Computed values

1. W4Zn3 (C2/m): DFT (r2SCAN) enthalpy of formation 0.03 eV per atom
2. Fe2HfO5 (Cmcm): DFT (r2SCAN) enthalpy of formation -2.40 eV per atom
3. nevskite (BiSe) (P-3m1): r2SCAN+rVV10 enthalpy of formation -0.36 eV per atom [lab value: formation enthalpy -46.1 kJ/mol (298.15 K)]
4. Ni3IrO5 (C2/m): r2SCAN+U enthalpy of formation -1.02 eV per atom
5. Ge3Se7 (R-3m): r2SCAN+rVV10 enthalpy of formation -0.06 eV per atom
6. SrTiO2 (P4/mmm): r2SCAN+U enthalpy of formation -2.84 eV per atom
7. Hg2Zn3O5 (Pc): r2SCAN+rVV10 enthalpy of formation -1.16 eV per atom
8. Zn2Sc2S5 (P21/c): r2SCAN+rVV10 enthalpy of formation -1.57 eV per atom
9. LiSc2VN4 (C2/m), spin-unpolarized: DFT (r2SCAN) enthalpy of formation -1.42 eV per atom
10. LiCdBi (Pnma): r2SCAN+D4 enthalpy of formation -0.27 eV per atom
11. Fe2Ru3Ga (P4/mmm): DFT (r2SCAN) enthalpy of formation -0.10 eV per atom
12. TlCd3O(OH)4F3 (P1): r2SCAN+rVV10 enthalpy of formation -1.51 eV per atom
13. La2NiHfO6 (P21/c): r2SCAN+U+rVV10 enthalpy of formation -3.35 eV per atom
14. Zr7C2 (R3m): DFT (r2SCAN) enthalpy of formation -0.47 eV per atom
15. Al2MoSe4 (P-1): r2SCAN+rVV10 enthalpy of formation -0.82 eV per atom
16. LaYIrO5 (C2/m): DFT (r2SCAN) enthalpy of formation -2.67 eV per atom